Simulation summary

formula  space group  system  theory  remark  result
magnesium cadmium scandium nitride (MgCdScN)  P2₁/m  Pm ordering, 56% unlike pairs  AM05  -  density of states within about 0.4 eV of the Fermi energy 0.602 states/eV per atom
intermetallic Ta₅Nb₅Mn₂  Pmmm  -  rSCAN  -  density of states within about 0.4 eV of the Fermi energy 0.984 states/eV per atom
intermetallic FeCoAl₂  I4₁/amd  -  LDA  -  density of states within about 0.4 eV of the Fermi energy 0.790 states/eV per atom; spin polarisation near the Fermi level -28.13 %; Hill-averaged shear modulus GH 127.1 GPa; Young's modulus (Voigt–Reuss–Hill average) 316.6 GPa; ω_max(Γ) of the simulation cell 415.7 cm^-1; largest local magnetic moment (spin contribution) 0.429 μ_B
Ti4CoCu8Al3  P4/mmm  at 12 GPa  r²SCAN  -  density of states within about 0.4 eV of the Fermi energy 0.531 states/eV per atom; spin polarisation near the Fermi level 2.54 %; largest local magnetic moment (spin contribution) 1.711 μ_B
zirconium niobium gallium carbide (Zr₃NbGa₂C₂)  P3̄m1  P3̄m1 ordering, 17% unlike pairs  PBEsol  -  density of states within about 0.4 eV of the Fermi energy 0.374 states/eV per atom; ΔE vs. P3m1 order -0.082 meV per atom
Zr2Nb3CrN6  P3m1  spins alternating (0001) planes  HSE06  -  density of states within about 0.4 eV of the Fermi energy 0.305 states/eV per atom; largest local magnetic moment (spin contribution) 2.425 μ_B
pentlandite-type Co₉Se₈  -  -  vdW-DF-cx  -  density of states within about 0.4 eV of the Fermi energy 0.568 states/eV per atom
Sn₂Ta₂SSe₇  P3m1  biaxially strained by -1.6% in the (0001) plane  MS0  -  density of states within about 0.4 eV of the Fermi energy 0.299 states/eV per atom
intermetallic Ag₈Al₃Ga₃  Pm  Pm ordering, 42% unlike pairs  BLYP  -  density of states within about 0.4 eV of the Fermi energy 0.289 states/eV per atom
barium manganese niobium oxide (Ba₂MnNbO₆)  Fm3̄m  antiferromagnetic order between adjacent (001) planes  AM05+SOC  -  density of states within about 0.4 eV of the Fermi energy 0.139 states/eV per atom; largest local magnetic moment (spin contribution) 3.522 μ_B; largest absolute orbital contribution to an atom's magnetic moment 0.002 μ_B
barium gallium bismuth oxide (Ba₇GaBi₂O₂)  I4/mmm  -  vdW-DF-cx  -  density of states within about 0.4 eV of the Fermi energy 0.453 states/eV per atom
lanthanum yttrium arsenide (LaY₅As₆)  C2/m  biaxially strained by +2% in the (010) plane  r²SCAN  -  density of states within about 0.4 eV of the Fermi energy 0.082 states/eV per atom; E_strain 10.10 meV per atom; ⟨σ∥⟩ (tension positive) 3.114 GPa
intermetallic Au₂ZnGa₃  Pn3̄m  -  PBEsol+D3(BJ)  doubtful  density of states within about 0.4 eV of the Fermi energy 0.348 states/eV per atom
intermetallic Mn₂RuGa  P4/mmm  P = 8 GPa  LDA  -  density of states within about 0.4 eV of the Fermi energy 0.807 states/eV per atom; largest local magnetic moment (spin contribution) 2.652 μ_B
intermetallic Ta₂CoAl₃  P6₃/mmc  -  mBEEF  -  density of states within about 0.4 eV of the Fermi energy 0.630 states/eV per atom
Ge₅Si₇C₄  Pm  P = 20 GPa  rev-vdW-DF2  -  density of states within about 0.4 eV of the Fermi energy 0.114 states/eV per atom
intermetallic Au₈Ag₃  C2/m  +3% biaxial strain in (001), no Poisson relaxation  OFR2  -  density of states within about 0.4 eV of the Fermi energy 0.274 states/eV per atom
tantalum tungsten boride (Ta₃WB₄)  Pm  -  SOGGA  -  density of states within about 0.4 eV of the Fermi energy 0.278 states/eV per atom
yttrium barium silver oxide (YBa₂Ag₃O₆)  P4/mmm  P = 4 GPa  optB88-vdW  -  density of states within about 0.4 eV of the Fermi energy 0.111 states/eV per atom
copper germanide (Cu₂Ge)  Pnma  -  LDA  -  density of states within about 0.4 eV of the Fermi energy 0.302 states/eV per atom; energy per atom referenced to the Fm3̄m structure -93.42 meV per atom
molybdenum iron iridium silicide (MoFeIrSi)  R3m  -  r²SCAN  -  density of states within about 0.4 eV of the Fermi energy 0.502 states/eV per atom; largest local magnetic moment (spin contribution) 2.869 μ_B
Fe2Pd8Ru  C2/m  -  r²SCAN  -  density of states within about 0.4 eV of the Fermi energy 0.703 states/eV per atom; spin polarisation near the Fermi level -42.28 %; largest local magnetic moment (spin contribution) 3.464 μ_B
intermetallic BaSrAu₂Sn  Imm2  Imm2 ordering, 47% unlike pairs  PBEsol  -  density of states within about 0.4 eV of the Fermi energy 0.399 states/eV per atom; ΔE relative to the Imm2 ordered structure (100% unlike pairs) -4.230 meV per atom
lead mercury telluride (PbHgTe₂)  C2/m  R3̄m ordering  PBEsol  -  density of states within about 0.4 eV of the Fermi energy 0.360 states/eV per atom; ΔE vs. C2/m order 0.926 meV per atom